{"compound": "In8 La3 Mg3", "space_group": "Immm", "method": "r2SCAN", "resistivity × MFP, worst axis [×10⁻¹⁶ Ω m²]": 43.7}
{"compound": "C3 Nb2 S3 Ti4", "space_group": "C2/c", "method": "r2SCAN", "modulus of elasticity in shear [GPa]": 135, "Young's modulus (Y) [GPa]": 328, "ν": 0.22, "D_calc [g/cm^3]": 5.46, "bulk modulus B [GPa]": 193, "elastic anisotropy (universal index)": 0.05}
{"compound": "ScZr2", "space_group": "P6/mmm", "method": "r2SCAN", "volume-normalized absorption cross section of a small nanosphere in water (400–700 nm) [μm²/μm³]": 9.8, "volume-normalized absorption cross section of a small nanosphere in water (700–1350 nm) [μm²/μm³]": 5.9}
{"compound": "Ag4 Ca1 Ge2", "space_group": "Cmmm", "method": "r2SCAN", "real part of the dielectric function at 633 nm": -6.3, "imaginary part of the dielectric function at 633 nm": 11}
{"compound": "Mg3InGa3", "space_group": "C2/m", "method": "r2SCAN", "main component Vzz of the EFG tensor at In [×10²¹ V/m²]": -3.78, "EFG asymmetry parameter η at the In site": 0.92, "absolute value of eQV_zz/h at the indium nucleus [MHz]": 70.6, "position of the highest-frequency peak in the indium NQR spectrum [MHz]": 10.9}
{"compound": "NH4OCN", "space_group": "P4/nmm", "method": "r2SCAN+rVV10", "main component Vzz of the EFG tensor at C [×10²¹ V/m²]": -3.43, "EFG asymmetry parameter η at the C site": 0.00, "main component Vzz of the EFG tensor at H [×10²¹ V/m²]": 2.69, "EFG asymmetry parameter η at the H site": 0.01, "absolute value of eQV_zz/h at the hydrogen nucleus [MHz]": 0.186, "position of the highest-frequency peak in the hydrogen NQR spectrum [MHz]": 0.140}
{"compound": "Al1 H6 Y1", "space_group": "R-3m", "method": "r2SCAN", "electron effective mass m* [m_0]": 0.34}
{"compound": "Au3 Hf1 Pd4", "space_group": "P4/mmm", "method": "r2SCAN", "density of states at the Fermi level with spin-orbit coupling [per eV per atom]": 0.23}